formula, symmetry, case, functional, remark, result
m-ZrO2, -, Sr_Zr-F_O associate, r²SCAN, -, binding energy (positive if they attract) (F_O(+1) + Sr_Zr(-2) → F_O–Sr_Zr(-1)) 0.85 eV
monoclinic Ca2Ti3O8, C2/m, Ti_i, r2SCAN with HSE06 band edges, further charges may be stable, emission width at 300 K (hole capture at charge +3) 0.66 eV
tetragonal URhGa5(112), P4/mmm, "top layer 2 Ga, then URhGa", r²SCAN, -, work function 4.07 eV
monoclinic Ti2Ir2BiAs, Pm, "N_As, 1a position with (x, y, z) = (0.99, 0, 0.51)", r2SCAN with HSE06 band edges, further charges may be stable, emission width at 300 K (hole capture at charge -3) 0.17 eV
3R-AgGaO2, -, "F_O, host decomposition products as atomic reservoirs", r2SCAN with HSE06 band edges, further charges may be stable, formation energy with Fermi level at valence band top (charge +1) -0.38 eV; formation energy with Fermi level at valence band top (charge 0) 1.60 eV
K2NiF4-type Ba2RuO4(110), -, "top layer a half-occupied layer of O, then Ba2RuO2", r²SCAN, -, tensile surface stress averaged over directions 0.4 N/m
NaCaAsO4, Pnma, "(100) surface, ending in Ca over 2 O", r²SCAN, -, outer atoms move out from slab middle (Ca) -0.33 Å
carlfriesite (CaTe3O8), -, "H_i, growth conditions giving the lowest defect formation energy", r2SCAN with HSE06 band edges, further charges may be stable, formation energy with Fermi level in mid gap 0.37 eV